Simulation summary

## La2TaIr4Ge3 [P-4m2]
r²SCAN results
average QTAIM charge of La: 1.59 e
average QTAIM charge of Ta: 1.29 e
average QTAIM charge of Ir: -1.24 e
average QTAIM charge of Ge: 0.16 e

## PdPt5Ag2 [I4/mmm]
r²SCAN results
local magnetic moment on Pd: 0.13 Bohr magnetons

## BaCu5Ga7 [Imm2]
r²SCAN results
n(Ba 5p) per atom summed over filled states: 5.9
barium 5p band centre (filled states only, Fermi level at zero): -13.20 eV
n(Cu 3d) per atom summed over filled states: 9.7
copper 3d band centre (filled states only, Fermi level at zero): -3.43 eV
n(Ga 4s) per atom summed over filled states: 1.2
gallium 4s band centre (filled states only, Fermi level at zero): -6.31 eV

## TiIrCuSn [F-43m]
r²SCAN results
energy above the hull (EAH): 107 meV/atom
cohesive energy per atom: 5.18 eV atom⁻¹
density: 11.31 g/cc
DFT+SOC formation energy: -0.430 eV atom⁻¹